Computed values

amorphous InGaZnO4 with a low mass density of 5.24 g cm⁻³, O atom (neighbours Ga at 1.87 Å (which has 4 O), Zn at 1.96 Å (4 O), In at 2.04 Å (5 O)), defect-free, quenched sample 3, 1 eV broadening, energy scale calibrated to ZnO's measured peak
functional: r2SCAN with half a core hole
remark: not checked against measurements; a learned potential made the glass
height of the only peak in the O K-edge absorption cross-section: 1.22 Mb

aqueous equilibrium [Ni(H2O)6]²⁺ + P2O7⁴⁻ ⇌ [Ni(P2O7)(H2O)4]²⁻ + 2 H2O, ligand, in any protonation state: pyrophosphate
functional: ωB97M-V/SMD//B3LYP-D4 with no outer waters
remark: this method missed its lab check; the method's mean absolute error on like measurements is 8.1 log units
common logarithm of the equilibrium binding constant at 25 °C: 28.6
standard-state reaction Gibbs free energy (25 °C): -163.0 kJ/mol

cyclo[C(CHCH)CCHCHCH]_ad + O_ad → cyclo[C(CHC)CCHCHCH]_ad + OH_ad on the (211) surface of Rh
functional: harmonic transition-state theory on RPBE//rev-vdW-DF2
log10 of the site-normalized forward rate constant in s⁻¹ at unit coverages, 200 °C: 3.9
log10 of the site-normalized forward rate constant in s⁻¹ at unit coverages, 300 °C: 5.5
log10 of the site-normalized forward rate constant in s⁻¹ at unit coverages, 400 °C: 6.6
base-10 logarithm of the per-site reverse rate constant in s⁻¹ at 300 °C and unit coverages: 3.0

(101) face of α-cristobalite (SiO2) bearing 4.9 silicon–hydrogen bonds per square nanometer, butanethiol adsorbed, 1.63 nm² cell
functional: HSE06-D3(BJ)//r2SCAN+rVV10
remark: not checked against measurements
non-dissociative adsorption energy (negative if bound): -0.50 eV

N dangling bond (backed by three Ga) near the interface of SiO2 on GaN(1-100), 1.0 Å into the GaN from interface 1
functional: HISS
remark: one site in one model; shallow levels aren't counted
lowest-energy charge state with the Fermi level at the GaN valence band edge: 0.00 e
stable charge state for the Fermi level at the GaN conduction band minimum: -1 e

glassy Ta2O5, one He atom
functional: r2SCAN on r2SCAN+rVV10 geometries
remark: not checked against measurements; a learned potential made the glass
incorporation energy at the lowest-energy site (relative to the isolated gas species, negative if bound, median of 5 supercells): 0.04 eV

substitutional P on the Mo site at the (112)[1-10] symmetric tilt grain boundary of C11b MoSi2, 1.22 solute atoms per nm²
functional: LAK + Landauer transport
remark: the same calculation in r2SCAN missed its lab check on pure metals' clean boundaries; may not be converged; sensitive to the cell, as the crystal has few channels
ΔγGB (specific resistance change from the clean GB): 10.5 fΩ m²
area-specific resistance: 26.9 fΩ m²
R̄: 75.8 %
areal Landauer conductance: 0.02814 ×10¹⁵ S/m²

the reaction SiHBr* → SiBr* + H* on Si-terminated C54-TiSi2(111)
functional: optB88-vdW//rev-vdW-DF2
remark: the same calculation in rev-vdW-DF2 missed its lab check
transition-state energy relative to the adsorbed reactant: 0.63 eV

monoclinic hafnium dioxide, H_i-N_i, net spin 0 μB at charge 0 and 1 μB at charge -1
functional: hybrid DFT (HSE06)
remark: one charge is never the lowest (negative U)
offset ΔQ of the potential energy curve minima for charge states 0 and -1: 3.94 amu^½ Å
max. atomic displacement, 0/-1: 0.43 angstrom

cubic zinc(II) sulfide, point defect Na_Zn, in its lowest form at each charge
functional: hybrid DFT (HSE06)
remark: not checked against measurements
V_rel (q = -1, EF = VBM): 11.6 Å^3
relaxation volume at charge -1, Fermi level at the bottom of the conduction band: 1.5 Å^3
gradient of formation energy against tensile biaxial strain, (001) plane, charge -1, p-type limit (EF at VBM): -45 meV/%
formation energy change per unit tensile strain under [110] uniaxial stress, q = -1, EF at the valence band maximum: -23 meV/%

initially bare GaAs(110), after adsorbing 8.9 HF per nm², 1.35 nm² cell
functional: r2SCAN+rVV10
remark: from a provisional projection
initial mean ICOHP of intact As–Ga backbonds, surface As later bonded to 1 added H: -5.25 eV
ICOHP_avg,after of retained As–Ga back bonds for surface As coordinated by 1 added H: -5.04 eV

gas-phase oxidative-addition pathway from PtCl2(CO)2 + SiH4 to PtH(SiH3)Cl2(CO)2
functional: ωB97X-D3(BJ)
separation in the product of the silicon and hydrogen atoms whose bond was cleaved: 2.73 angstrom
Si-H Mayer BO (cleaved bond, product): 0.06
r(Pt–Si) for the bond formed in the product: 2.36 angstrom
BO_Mayer(Pt–Si) of the new bond in the product: 0.77
r(Pt–H) for the bond formed in the product: 1.56 angstrom
BO_Mayer(Pt–H) of the new bond in the product: 0.78

Σ33 (554)[1-10] symmetric tilt grain boundary in bcc Mo
functional: PBEsol + Landauer transport
remark: the same calculation in r2SCAN missed its lab check
area-specific resistance: 0.792 fΩ m²
R̄: 49.8 %
areal Landauer conductance: 0.6283 ×10¹⁵ S/m²

carbon (C) [Fd-3m, #227], point defect In_C, charge -1, no free-carrier scattering, 1e20 defects/cm³, 300 K, relaxation-time approximation
functional: PBEsol (partly with r2SCAN force constants) + T-matrix and Boltzmann transport
remark: the same calculation in r2SCAN missed its lab check on dopants that give free carriers; from a small supercell, whose images affect the defect strongly
frequency below which phonons carry 50% of the heat: 12 THz
phonon MFP Λ at κ_cum/κL = 50%: 120 nm

gaseous InCl2I, name: dichloroiodoindium
functional: PBE0-D3(BJ)//ωB97X-D3(BJ)
remark: not checked against measurements
vertical ionization potential: 10.15 eV
adiabatic ionisation energy: 9.68 eV
EA_ad: 2.44 eV

reaction intermediate along the gas-phase insertion pathway from CrO2Cl2 and SiH2 to CrO2(SiH2Cl)Cl, singlet, with both the old and the new bonds
functional: ωB97X-D3(BJ)
S − ΣS(free reactants) at 298 K, 1 bar: -158.7 J/(mol K)
Cr–H bond length (additional bond between the reactants): 2.07 angstrom
MBO(Cr–H) for the additional bond between reactants 1 and 2: 0.21
Σq_Hirshfeld (atoms of reactant 1): -0.05 e

bare Ru(0001), ordered monolayer of the phosphonic acid C12H27O3P (R-PO(OH)2 → RPO3* + H2, R = dodecyl), 3.17 molecules per nm², 1 per cell
functional: optB88-vdW on rev-vdW-DF2 geometries
remark: not checked against measurements
monolayer formation energy per molecule from the uncoated substrate and the vapor (negative values favorable): -3.21 eV

non-crystalline TiO2 with 4.1 surface OH groups per square nanometer, MoO2Cl2 adsorbed on a full inhibitor layer of 3-hexyne (bound by hexyne + H* → C6H11*; 2.7 per nm²), 1.46 nm² cell
functional: rev-vdW-DF2//r2SCAN+rVV10
remark: not checked against measurements; one patch of a glass that a learned potential made
non-dissociative adsorption energy (negative if bound): -0.54 eV

glassy Al3O3N, reaction Al-N + H2O → Al-OH + H-N of one molecule with one Al-N bond, at one 1.82 Å bond picked as typical, with the attacked Al bonded to 2 O and 2 N, and the leaving N to 4 Al at angles of 106°, 115° and 127° to the bond
functional: transition-state theory on r2SCAN+rVV10
remark: not checked against measurements; a learned potential made the glass; other bonds change too; may be several orders of magnitude too high; the search is unsure in glasses with a metal; the attacked bond doesn't fully break; no tunnelling or back reaction
log₁₀ of the pseudo-first-order rate constant per bond in s⁻¹, in equilibrium with gas at 1 bar and 25 °C: -25.7

wurtzite gallium(III) nitride, point defect Li_Ga, in its lowest form at each charge
functional: DFT (r2SCAN)
remark: not checked against measurements
lowest principal value of the force dipole tensor at defect charge q = -2, Fermi level at the top of the valence band (positive when it dilates the crystal): 0.0 eV
intermediate principal value of the elastic dipole tensor (positive = expansive) for charge state -2, Fermi level at the VBM: 0.0 eV
largest elastic dipole eigenvalue at charge -2, Fermi energy at the valence-band maximum (positive if the lattice expands): 4.7 eV

gaseous Cr(dmamp)3, dmamp: 1-dimethylamino-2-methyl-2-propoxo
functional: PBE0-D3(BJ)
r_min(Cr–O), centre to ligand: 1.893 angstrom
r_max(Cr–O), central atom to ligand: 1.925 angstrom
r_min(Cr–N), centre to ligand: 2.210 angstrom
r_max(Cr–N), central atom to ligand: 2.294 angstrom
partial charge on the central Cr from IAO population analysis: 1.41 e
q_Bader(Cr), central atom: 1.82 e

isolated neutral Zn–Se atom pair, lowest electronic state found, head-on collision, by centre-of-mass energy
functional: scalar-relativistic LDA
remark: not checked against measurements
r_min at 1000 eV: 0.580 angstrom
r_min at 3000 eV: 0.4041 angstrom

calcium fluoride (CaF2) [Fm-3m, #225], point defect Cl_i
functional: hybrid DFT (HSE06)
shortest Cl–F separation, defect charge +1: 1.77 angstrom
shortest Cl–Ca separation, defect charge -1: 2.57 angstrom

cluster of 6 Cu atoms on the 2×1-reconstructed Ge(100) surface with one H adsorbed on each dimer atom, lowest form found, unreacted with the surface
functional: r2SCAN+rVV10
remark: this method missed its lab check; an atom lies within the surface; includes the cost of raising sunken adatoms to the surface; a larger cell may hold a lower, longer shape; rests on an intact structure that is metastable against reacting with the surface
energy gain per atom on clustering of isolated adatoms (positive if clustering is favorable): 0.87 eV
energy required to detach a single atom from the cluster onto the bare surface as an isolated adatom: 1.16 eV